compound, symmetry, theory, remark, "energy of mixing ΔE_mix (reference states: CsTiTe2 and CsTiSe2, both in space group C2/c) [meV atom⁻¹]"
CsTiTeSe, Cc, DFT (LDA), doubtful: it includes the strain energy of another functional's geometry, 4.494